* BN (F-43m), C on B's site next to a vacancy of B, charge 0, spin 1, about Cs symmetry, nucleus: B with 4 N at 1.51 to 1.60 Å, 4.01 Å from the atom with the most spin, mean of 2 alike: DD-PBE0 on HSE06 geometries isotropic ¹¹B hyperfine coupling a -7.56 MHz, axial ¹¹B hyperfine coupling b (A∥ = a + 2b) 1.43 MHz, quadrupole coupling eQVzz/h of ¹¹B -0.68 MHz, net spin on the atom (in its Voronoi cell) -0.002 electrons